{"formula": "ruthenium monosilicide", "sg": "Pm-3m, cubic", "case": "gallium hopping between interstitial positions", "xc": "RPBE on r²SCAN geometries", "remark": "not checked against measurements", "energy of the true interstitial relative to the lowest-energy configuration, in which it occupies a host site [eV]": 1.26}